First-principles data

| compound | symmetry | system | method | conduction band minimum below the vacuum level [eV] |
|---|---|---|---|---|
| CdNa$_{2}$SiSe$_{4}$ (100) | #82 | 16.7 Å film | DFT (PBEsol) | 3.75 |
| InTaO4 | C2/m | (001) surface, 6.6 Å film | N12 | 5.73 |